compound & space group & system & method & result \\
\hline
GaVF6 & R-3 & - & r²SCAN+U & theoretical band gap 1.9 eV \\
Ca3NiSn3 & No. 12 & - & r²SCAN+rVV10 & ratio of the second-greatest to the greatest of the three principal plasma energies 0.56; share of sunlight that a flat surface absorbs 53 %; transmittance of daylight through a film 10 nm thick 30 %; plasmonic quality −ε1/ε2 at 633 nm 0.00; reflectance at 633 nm 46 %; contrast of the reflectance between polarisations at 633 nm 11 points \\
NO5Sc5 & No. 8 & - & r2SCAN & density 4.10 g/cm³; energy above competing phases 103 meV/atom; cohesive energy 6.80 eV/atom; states at Fermi level 0.32 per eV per atom \\
Cu2HgO2 & No. 96 & - & r2SCAN & volume 14 Å³ per atom \\
Mg3Pt12Sb & No. 123 & - & r2SCAN & volume 16 Å³ per atom \\
Ca3CdO4 & No. 59 & - & r²SCAN+rVV10 & bulk modulus 101 GPa \\
LaSe4Y3 & No. 166 & - & r²SCAN+rVV10 & volume 25 Å³ per atom \\
CaAl4O7 & C2/c & - & r2SCAN & lattice thermal conductivity in its best direction at 300 K by the Boltzmann equation in r2SCAN 12.18 W/(m K) \\
As2BaP & No. 12 & - & r²SCAN+rVV10 & formation energy -0.8 eV per atom \\
CsS8Sb5 & No. 8 & - & r²SCAN+rVV10 & density 4.32 g/cm³; energy above competing phases 49 meV/atom; cohesive energy 3.26 eV/atom \\
Mg2N3W & No. 15 & (20-1) surface plane & r2SCAN & surface energy 0.8 J/m² \\
RhSnY & No. 189 & - & r2SCAN & formation energy -1.0 eV per atom \\
chalcopyrite CuAlSe2 & I-42d & - & r²SCAN+rVV10 & shear modulus 31 GPa; Young's modulus 82 GPa \\
As4BePb2Zn & No. 82 & - & r2SCAN & volume 25 Å³ per atom \\
Pd5ZnP & P4/mmm & - & PBEsol & phonon-limited resistivity at 300 K along the best direction 11.54 μΩ cm; ratio of the highest to the lowest resistivity by direction 1.26; phonon-limited resistivity at 77 K by Ziman's formula 2.39 μΩ cm; rise of the phonon-limited resistivity with temperature at 300 K 0.358 % per K; Drude lifetime of the electrons at 300 K 17.6 fs; plasma energy in PBEsol 4.56 eV \\
C2LaLiN4 & No. 11 & - & r²SCAN+rVV10 & volume 13 Å³ per atom \\